Calculated properties

Q: What does PBEsol (partly with r²SCAN force constants) + T-matrix and Boltzmann transport give for V_Zn in rhombohedral indium gallium zinc oxide (R3m, No. 160) (ordered cell, defect charge -2, defect density 1e20 cm⁻³, scattering by free carriers not included) (remark: the same calculation in r2SCAN missed its lab check on dopants that give free carriers; the defect's scattering is probably a little low; the real, disordered material conducts heat much less well; a lower structure may have been missed; this charge state may not be the stable one)?
A: The mean defect-induced phonon scattering rate at 0.5 THz is 0.064 ns⁻¹, the mean defect-induced phonon scattering rate at 1 THz is 1.0 ns⁻¹, the mean defect-induced phonon scattering rate at 1.5 THz is 6.3 ns⁻¹, the mean defect-induced phonon scattering rate at 2 THz is 29 ns⁻¹, the mean defect-induced phonon scattering rate at 3 THz is 65 ns⁻¹ and the mean defect-induced phonon scattering rate at 4 THz is 85 ns⁻¹.

Q: What does PBEsol (partly with r²SCAN force constants) + T-matrix and Boltzmann transport give for substitutional beryllium (Be(Ge)) in germanium (charge state -2, free-carrier scattering neglected, defect concentration 1 × 10²⁰ cm⁻³) (remark: the same calculation in r2SCAN missed its lab check on dopants that give free carriers; from a small supercell, whose images affect the defect strongly; the host's gap nearly or wholly closes in this functional)?
A: The mean defect-induced phonon scattering rate at 0.5 THz is 0.026 ns⁻¹, the mean defect-induced phonon scattering rate at 1 THz is 0.47 ns⁻¹, the mean defect-induced phonon scattering rate at 1.5 THz is 3.4 ns⁻¹, the mean defect-induced phonon scattering rate at 2 THz is 15 ns⁻¹, the mean defect-induced phonon scattering rate at 3 THz is 45 ns⁻¹ and the mean defect-induced phonon scattering rate at 4 THz is 18 ns⁻¹.

Task: estimate the HSE06 (partly with r²SCAN force constants) + T-matrix and Boltzmann transport result for a substitutional platinum impurity at the aluminum site (Pt(Al)) in aluminum nitride (neutral defect with 3 unpaired electrons, concentration 1 × 10²⁰ cm⁻³) (remark: the same calculation in r2SCAN missed its lab check; leaves out scattering by the defect's spin or reorientation).
Answer: mean defect-induced phonon scattering rate at 2 THz 97 ns⁻¹, mean defect-induced phonon scattering rate at 3 THz 97 ns⁻¹, mean defect-induced phonon scattering rate at 4 THz 41 ns⁻¹, mean defect-induced phonon scattering rate at 6 THz 46 ns⁻¹, mean defect-induced phonon scattering rate at 8 THz 82 ns⁻¹ and mean defect-induced phonon scattering rate at 12 THz 100 ns⁻¹

Task: estimate the r²SCAN + T-matrix and Boltzmann transport result for titanium in an interstitial position (Ti(i)) in silicon (defect charge +1, spin moment 3 μ_B, concentration 1·10²⁰ cm⁻³, neglecting scattering by free electrons and holes) (remark: this method missed its lab check on dopants that give free carriers; leaves out scattering by the defect's spin or reorientation).
Answer: mean defect-induced phonon scattering rate at 1 THz 0.099 ns⁻¹, mean defect-induced phonon scattering rate at 1.5 THz 0.55 ns⁻¹, mean defect-induced phonon scattering rate at 2 THz 2.0 ns⁻¹, mean defect-induced phonon scattering rate at 3 THz 13 ns⁻¹, mean defect-induced phonon scattering rate at 4 THz 63 ns⁻¹ and mean defect-induced phonon scattering rate at 6 THz 130 ns⁻¹

Task: estimate the r²SCAN + T-matrix and Boltzmann transport result for substitutional zinc (Zn(C)) in cubic diamond (carbon) (charge state -2, free-carrier scattering neglected, defect concentration 1 × 10²⁰ cm⁻³) (remark: this method missed its lab check on dopants that give free carriers).
Answer: mean defect-induced phonon scattering rate at 4 THz 1.6 ns⁻¹, mean defect-induced phonon scattering rate at 6 THz 23 ns⁻¹, mean defect-induced phonon scattering rate at 8 THz 720 ns⁻¹, mean defect-induced phonon scattering rate at 12 THz 78 ns⁻¹, mean defect-induced phonon scattering rate at 16 THz 120 ns⁻¹ and mean defect-induced phonon scattering rate at 24 THz 110 ns⁻¹

Q: What does PBEsol (partly with r²SCAN force constants) + T-matrix and Boltzmann transport give for a vacancy on O's site in alpha-Al2O3 (R-3c) (neutral, 1e20 defects/cm³) (remark: the same calculation in r2SCAN missed its lab check; a lower structure may have been missed; this charge state may not be the stable one)?
A: The mean defect-induced phonon scattering rate at 2 THz is 0.30 ns⁻¹, the mean defect-induced phonon scattering rate at 3 THz is 1.5 ns⁻¹, the mean defect-induced phonon scattering rate at 4 THz is 6.0 ns⁻¹, the mean defect-induced phonon scattering rate at 6 THz is 80 ns⁻¹, the mean defect-induced phonon scattering rate at 8 THz is 76 ns⁻¹ and the mean defect-induced phonon scattering rate at 12 THz is 68 ns⁻¹.

Task: estimate the PBEsol (partly with r²SCAN force constants) + T-matrix and Boltzmann transport result for copper in an interstitial position (Cu(i)) in 3C-silicon carbide (F-43m, No. 216) (charge state +1, free-carrier scattering neglected, defect concentration 1 × 10²⁰ cm⁻³) (remark: the same calculation in r2SCAN missed its lab check on dopants that give free carriers; the defect's scattering is probably a little low).
Answer: mean defect-induced phonon scattering rate at 2 THz 0.68 ns⁻¹, mean defect-induced phonon scattering rate at 3 THz 6.6 ns⁻¹, mean defect-induced phonon scattering rate at 4 THz 89 ns⁻¹, mean defect-induced phonon scattering rate at 6 THz 110 ns⁻¹, mean defect-induced phonon scattering rate at 8 THz 77 ns⁻¹ and mean defect-induced phonon scattering rate at 12 THz 65 ns⁻¹

Q: What does HSE06 (partly with r²SCAN force constants) + T-matrix and Boltzmann transport give for Sb on P's site in zinc-blende InP (F-43m) (neutral, 1e20 defects/cm³) (remark: the same calculation in r2SCAN missed its lab check)?
A: The mean defect-induced phonon scattering rate at 0.5 THz is 0.036 ns⁻¹, the mean defect-induced phonon scattering rate at 1 THz is 1.1 ns⁻¹, the mean defect-induced phonon scattering rate at 1.5 THz is 39 ns⁻¹, the mean defect-induced phonon scattering rate at 2 THz is 43 ns⁻¹ and the mean defect-induced phonon scattering rate at 3 THz is 26 ns⁻¹.

Q: What does r²SCAN + T-matrix and Boltzmann transport give for a substitutional fluorine impurity at the arsenic site (F(As)) in indium arsenide (zero net charge, vacancy-interstitial-type complex with fluorine off-center, concentration 1x10^20 cm^-3) (remark: this method missed its lab check; the host's gap nearly or wholly closes in this functional; rough, as a distortion around the defect is nearly unstable)?
A: The mean defect-induced phonon scattering rate at 0.5 THz is 0.67 ns⁻¹, the mean defect-induced phonon scattering rate at 1 THz is 45 ns⁻¹, the mean defect-induced phonon scattering rate at 1.5 THz is 54 ns⁻¹ and the mean defect-induced phonon scattering rate at 2 THz is 75 ns⁻¹.

Q: What does HSE06 (partly with r²SCAN force constants) + T-matrix and Boltzmann transport give for a substitutional sodium impurity at the gallium site (Na(Ga)) in gallium phosphide (charge state -2, free-carrier scattering neglected, defect concentration 1 × 10²⁰ cm⁻³) (remark: the same calculation in r2SCAN missed its lab check on dopants that give free carriers; the defect's scattering is probably a little low)?
A: The mean defect-induced phonon scattering rate at 0.5 THz is 0.051 ns⁻¹, the mean defect-induced phonon scattering rate at 1 THz is 0.97 ns⁻¹, the mean defect-induced phonon scattering rate at 1.5 THz is 8.0 ns⁻¹, the mean defect-induced phonon scattering rate at 2 THz is 110 ns⁻¹ and the mean defect-induced phonon scattering rate at 3 THz is 89 ns⁻¹.

Task: estimate the r²SCAN + T-matrix and Boltzmann transport result for a substitutional germanium impurity at the boron site (Ge(B)) in c-boron nitride (charge state +1, free-carrier scattering neglected, defect concentration 1 × 10²⁰ cm⁻³) (remark: this method missed its lab check on dopants that give free carriers; the defect's scattering is probably a little low).
Answer: mean defect-induced phonon scattering rate at 3 THz 0.77 ns⁻¹, mean defect-induced phonon scattering rate at 4 THz 3.3 ns⁻¹, mean defect-induced phonon scattering rate at 6 THz 54 ns⁻¹, mean defect-induced phonon scattering rate at 8 THz 600 ns⁻¹, mean defect-induced phonon scattering rate at 12 THz 92 ns⁻¹ and mean defect-induced phonon scattering rate at 16 THz 87 ns⁻¹

Task: estimate the r²SCAN + T-matrix and Boltzmann transport result for O on N's site in beta-Si3N4 (P63/m) (2c (on the threefold axis) N site, charge +1, no free-carrier scattering, 1e20 defects/cm³) (remark: this method missed its lab check on dopants that give free carriers; the defect's scattering is probably a little low; this method makes the pure crystal's conductivity far too high).
Answer: mean defect-induced phonon scattering rate at 2 THz 0.020 ns⁻¹, mean defect-induced phonon scattering rate at 3 THz 0.35 ns⁻¹, mean defect-induced phonon scattering rate at 4 THz 0.32 ns⁻¹, mean defect-induced phonon scattering rate at 6 THz 3.8 ns⁻¹, mean defect-induced phonon scattering rate at 8 THz 14 ns⁻¹ and mean defect-induced phonon scattering rate at 12 THz 23 ns⁻¹

Q: What does HSE06 (partly with r²SCAN force constants) + T-matrix and Boltzmann transport give for Fe on Ge's site in zinc-blende GeSi (F-43m) (ordered model, neutral, 1e20 defects/cm³) (remark: the same calculation in r2SCAN missed its lab check; from a small supercell, whose images affect the defect strongly; the real, disordered material conducts heat much less well)?
A: The mean defect-induced phonon scattering rate at 0.5 THz is 0.012 ns⁻¹, the mean defect-induced phonon scattering rate at 1 THz is 0.19 ns⁻¹, the mean defect-induced phonon scattering rate at 1.5 THz is 1.0 ns⁻¹, the mean defect-induced phonon scattering rate at 2 THz is 3.8 ns⁻¹, the mean defect-induced phonon scattering rate at 3 THz is 26 ns⁻¹ and the mean defect-induced phonon scattering rate at 4 THz is 29 ns⁻¹.

Q: What does PBEsol (partly with r²SCAN force constants) + T-matrix and Boltzmann transport give for lithium in an interstitial position (Li(i)) in α-gallium oxide (charge state +1, free-carrier scattering neglected, defect concentration 1 × 10²⁰ cm⁻³) (remark: the same calculation in r2SCAN missed its lab check on dopants that give free carriers; the defect's scattering is probably a little low)?
A: The mean defect-induced phonon scattering rate at 1.5 THz is 0.68 ns⁻¹, the mean defect-induced phonon scattering rate at 2 THz is 2.2 ns⁻¹, the mean defect-induced phonon scattering rate at 3 THz is 19 ns⁻¹, the mean defect-induced phonon scattering rate at 4 THz is 60 ns⁻¹, the mean defect-induced phonon scattering rate at 6 THz is 60 ns⁻¹ and the mean defect-induced phonon scattering rate at 8 THz is 110 ns⁻¹.

Q: What does HSE06 (partly with r²SCAN force constants) + T-matrix and Boltzmann transport give for oxygen in an interstitial position (O(i)) in gallium nitride (charge state -2, free-carrier scattering neglected, defect concentration 1 × 10²⁰ cm⁻³) (remark: the same calculation in r2SCAN missed its lab check on dopants that give free carriers; the defect's scattering is probably a little low)?
A: The mean defect-induced phonon scattering rate at 1 THz is 0.23 ns⁻¹, the mean defect-induced phonon scattering rate at 1.5 THz is 1.2 ns⁻¹, the mean defect-induced phonon scattering rate at 2 THz is 4.4 ns⁻¹, the mean defect-induced phonon scattering rate at 3 THz is 42 ns⁻¹, the mean defect-induced phonon scattering rate at 4 THz is 98 ns⁻¹ and the mean defect-induced phonon scattering rate at 6 THz is 77 ns⁻¹.

Q: What does PBEsol (partly with r²SCAN force constants) + T-matrix and Boltzmann transport give for interstitial H in zinc-blende GaAs (F-43m) (charge -1, no free-carrier scattering, 1e20 defects/cm³) (remark: the same calculation in r2SCAN missed its lab check on dopants that give free carriers; the defect's scattering is probably a little low; from a small supercell, whose images affect the defect strongly)?
A: The mean defect-induced phonon scattering rate at 0.5 THz is 0.056 ns⁻¹, the mean defect-induced phonon scattering rate at 1 THz is 2.1 ns⁻¹, the mean defect-induced phonon scattering rate at 1.5 THz is 91 ns⁻¹, the mean defect-induced phonon scattering rate at 2 THz is 54 ns⁻¹, the mean defect-induced phonon scattering rate at 3 THz is 36 ns⁻¹ and the mean defect-induced phonon scattering rate at 4 THz is 81 ns⁻¹.

Task: estimate the PBEsol (partly with r²SCAN force constants) + T-matrix and Boltzmann transport result for As on O's site in wurtzite BeO (P63mc) (charge -1, no free-carrier scattering, 1e20 defects/cm³) (remark: the same calculation in r2SCAN missed its lab check on dopants that give free carriers; the defect's scattering is probably a little low; the change in the bonds probably reaches beyond the atoms calculated).
Answer: mean defect-induced phonon scattering rate at 3 THz 7.7 ns⁻¹, mean defect-induced phonon scattering rate at 4 THz 71 ns⁻¹, mean defect-induced phonon scattering rate at 6 THz 230 ns⁻¹, mean defect-induced phonon scattering rate at 8 THz 140 ns⁻¹, mean defect-induced phonon scattering rate at 12 THz 140 ns⁻¹ and mean defect-induced phonon scattering rate at 16 THz 160 ns⁻¹

Q: What does r²SCAN + T-matrix and Boltzmann transport give for Pt on Mg's site in MgO (Fm-3m) (neutral, 2 unpaired electrons, 1e20 defects/cm³) (remark: this method missed its lab check; leaves out scattering by the defect's spin or reorientation)?
A: The mean defect-induced phonon scattering rate at 2 THz is 9.8 ns⁻¹, the mean defect-induced phonon scattering rate at 3 THz is 340 ns⁻¹, the mean defect-induced phonon scattering rate at 4 THz is 230 ns⁻¹, the mean defect-induced phonon scattering rate at 6 THz is 57 ns⁻¹, the mean defect-induced phonon scattering rate at 8 THz is 51 ns⁻¹ and the mean defect-induced phonon scattering rate at 12 THz is 130 ns⁻¹.

Q: What does HSE06 (partly with r²SCAN force constants) + T-matrix and Boltzmann transport give for a substitutional aluminum impurity at the zinc site (Al(Zn)) in zinc oxide (charge state +1, free-carrier scattering neglected, defect concentration 1 × 10²⁰ cm⁻³) (remark: the same calculation in r2SCAN missed its lab check on dopants that give free carriers; the defect's scattering is probably a little low; the longest shear waves are probably too slow)?
A: The mean defect-induced phonon scattering rate at 0.5 THz is 0.017 ns⁻¹ and the mean defect-induced phonon scattering rate at 1 THz is 0.22 ns⁻¹.

Q: What does PBEsol (partly with r²SCAN force constants) + T-matrix and Boltzmann transport give for magnesium in an interstitial position (Mg(i)) in bixbyite indium oxide (charge state +2, free-carrier scattering neglected, defect concentration 1 × 10²⁰ cm⁻³) (remark: the same calculation in r2SCAN missed its lab check on dopants that give free carriers; the defect's scattering is probably a little low)?
A: The mean defect-induced phonon scattering rate at 0.5 THz is 0.025 ns⁻¹, the mean defect-induced phonon scattering rate at 1 THz is 0.52 ns⁻¹, the mean defect-induced phonon scattering rate at 1.5 THz is 3.8 ns⁻¹, the mean defect-induced phonon scattering rate at 2 THz is 19 ns⁻¹, the mean defect-induced phonon scattering rate at 3 THz is 110 ns⁻¹ and the mean defect-induced phonon scattering rate at 4 THz is 110 ns⁻¹.

Q: What does PBEsol (partly with r²SCAN force constants) + T-matrix and Boltzmann transport give for a substitutional arsenic impurity at the phosphorus site (As(P)) in zinc-blende boron phosphide (electrically neutral, 1x10^20 defects/cc) (remark: the same calculation in r2SCAN missed its lab check)?
A: The mean defect-induced phonon scattering rate at 1.5 THz is 0.085 ns⁻¹, the mean defect-induced phonon scattering rate at 2 THz is 0.30 ns⁻¹, the mean defect-induced phonon scattering rate at 3 THz is 2.1 ns⁻¹, the mean defect-induced phonon scattering rate at 4 THz is 13 ns⁻¹, the mean defect-induced phonon scattering rate at 6 THz is 180 ns⁻¹ and the mean defect-induced phonon scattering rate at 8 THz is 75 ns⁻¹.